Simulation summary

crystal	space group	system	method	remark	result
α-Al2O3	R-3c	C on Al's site next to a vacancy of Al, charge 0, spin 1, about C1 symmetry, nucleus: O with 4 Al at 1.86 to 2.04 Å, 6.26 Å from the atom with the most spin	r2SCAN on HSE06 geometries	the ground state is unsure	¹⁷O nuclear quadrupole coupling e²Qq/h 3.02 MHz; N↑ − N↓ in the atom's Voronoi cell 0.129 electrons
HfSiO$_4$	I4$_1$/amd	point defect V$_\text{O}$, charge +1, spin 1/2, about Cs symmetry, nucleus: O with 1 Si at 1.61 Å and 2 Hf at 2.22 to 2.23 Å, 1.61 Å from the atom with the most spin	r2SCAN on HSE06 geometries	this charge is never the stable one	¹⁷O nuclear quadrupole coupling e²Qq/h 3.54 MHz; N↑ − N↓ in the atom's Voronoi cell 0.085 electrons
wurtzite ZnO	-	vanadium on the zinc site, charge +2, spin 1/2, about Cs symmetry, nucleus: O with 4 Zn at 1.95 to 1.99 Å, 3.79 Å from the atom with the most spin, mean of 2 alike	r2SCAN on HSE06 geometries	-	¹⁷O nuclear quadrupole coupling e²Qq/h 0.33 MHz; N↑ − N↓ in the atom's Voronoi cell 0.001 electrons
Si2N2O	Cmc21	vacancy of Si, charge -1, spin 1/2, about C1 symmetry, nucleus: O with 2 Si at 1.63 to 1.81 Å, 3.05 Å from the atom with the most spin	r2SCAN on HSE06 geometries	this charge is never the stable one	¹⁷O nuclear quadrupole coupling e²Qq/h -5.98 MHz; N↑ − N↓ in the atom's Voronoi cell 0.016 electrons
monoclinic HfO2	P21/c	Cr on Hf's site, charge -2, spin 2, about C1 symmetry, nucleus: O with 3 Hf at 2.05 to 2.17 Å, 2.76 Å from the atom with the most spin	r2SCAN on HSE06 geometries	-	¹⁷O nuclear quadrupole coupling e²Qq/h 0.74 MHz; N↑ − N↓ in the atom's Voronoi cell 0.027 electrons
monoclinic ZrO$_2$	P2$_1$/c	point defect La$_\text{Zr}$, charge +2, spin 3/2, about C1 symmetry, nucleus: O with 3 Zr at 2.14 to 2.20 Å, 1 La at 2.38 Å and 1 O at 2.39 Å, 2.39 Å from the atom with the most spin	HSE	a lower, rearranged state exists; the sign means little, as η is near 1	¹⁷O nuclear quadrupole coupling e²Qq/h -0.48 MHz; EFG asymmetry (V$_{xx}$ − V$_{yy}$)/V$_{zz}$ 0.93
InGaZnO$_4$	P2/m	Zn$_\text{Ga}$–Zn$_\text{Ga}$ center, Ga and Zn ordered in rows, charge 0, spin 1, about C2h symmetry, nucleus: O with 3 Zn at 2.01 to 2.04 Å, with the most spin, mean of 2 alike	r2SCAN on HSE06 geometries	-	¹⁷O nuclear quadrupole coupling e²Qq/h -9.07 MHz; N↑ − N↓ in the atom's Voronoi cell 0.649 electrons
beta-Ga$_2$O$_3$	C2/m	point defect Mn$_\text{Ga}$, charge 0, spin 2, on the Ga site with 6 O at a mean 2.00 Å, about C1 symmetry, nucleus: O with 2 Ga at 1.81 to 1.90 Å and 1 Mn at 2.07 Å, 2.07 Å from the atom with the most spin	r2SCAN on HSE06 geometries	the sign means little, as η is near 1	¹⁷O nuclear quadrupole coupling e²Qq/h -4.26 MHz
alpha-quartz SiO2	P3221	interstitial O next to interstitial O, charge -1, spin 1/2, about C1 symmetry, nucleus: O with 1 O at 1.31 Å and 1 Si at 2.03 Å, part of the defect and with the most spin	HSE	the sign means little, as η is near 1	¹⁷O nuclear quadrupole coupling e²Qq/h 13.7 MHz; EFG asymmetry (V$_{xx}$ − V$_{yy}$)/V$_{zz}$ 0.93
rutile (TiO$_2$)	-	point defect Al$_\text{Ti}$, charge +1, spin 1, about Cs symmetry, nucleus: O with 2 Ti at 1.90 to 2.01 Å and 1 Al at 1.91 Å, 2.68 Å from the atom with the most spin	DD-PBE0 on HSE06 geometries	the sign means little, as η is near 1	¹⁷O nuclear quadrupole coupling e²Qq/h -1.80 MHz
alpha-quartz GeO2	P3121	N on O's site, charge +1, spin 1, about C1 symmetry, nucleus: O with 2 Ge at 1.74 to 1.75 Å, 3.16 Å from the atom with the most spin	r2SCAN on HSE06 geometries	a lower, rearranged state exists	¹⁷O nuclear quadrupole coupling e²Qq/h -7.03 MHz; N↑ − N↓ in the atom's Voronoi cell 0.013 electrons
ZrSiO4	I41/amd	vacancy of Si, charge -1, spin 1/2, about C1 symmetry, nucleus: O with 1 O at 1.31 Å, part of the defect and with the most spin	r2SCAN on HSE06 geometries	the state is in doubt	¹⁷O nuclear quadrupole coupling e²Qq/h 18.5 MHz; N↑ − N↓ in the atom's Voronoi cell 0.646 electrons
cubic Y2O3	Ia-3	vacancy of O, charge -1, spin 1/2, about C1 symmetry, nucleus: O with 4 Y at 2.21 to 2.29 Å, 4.54 Å from the atom with the most spin	HSE	the sign means little, as η is near 1	¹⁷O nuclear quadrupole coupling e²Qq/h 1.08 MHz; EFG asymmetry (V$_{xx}$ − V$_{yy}$)/V$_{zz}$ 0.97
bixbyite In2O3	Ia-3	Si on In's site next to interstitial O, charge 0, spin 1/2, on the In site with 6 O at a mean 2.19 Å, about C1 symmetry, nucleus: O with 4 In at 2.14 to 2.28 Å, 2.6 Å from the atom with the most spin	r2SCAN on HSE06 geometries	this charge is never the stable one	¹⁷O nuclear quadrupole coupling e²Qq/h 1.91 MHz; N↑ − N↓ in the atom's Voronoi cell 0.034 electrons
periclase (MgO)	-	point defect C$_\text{O}$, charge -1, spin 1/2, about D3d symmetry, nucleus: O with 6 Mg at 2.04 to 2.14 Å, 3.07 Å from the atom with the most spin, mean of 6 alike	r2SCAN on HSE06 geometries	-	¹⁷O nuclear quadrupole coupling e²Qq/h 0.88 MHz; N↑ − N↓ in the atom's Voronoi cell -0.002 electrons
hexagonal La2O3	P-3m1	Al on La's site, charge -1, spin 1/2, about Cs symmetry, nucleus: O with 4 La at 2.32 to 2.43 Å, 2.43 Å from the atom with the most spin, mean of 2 alike	r2SCAN on HSE06 geometries	the cell is far too small for this state	¹⁷O nuclear quadrupole coupling e²Qq/h 0.88 MHz; N↑ − N↓ in the atom's Voronoi cell 0.070 electrons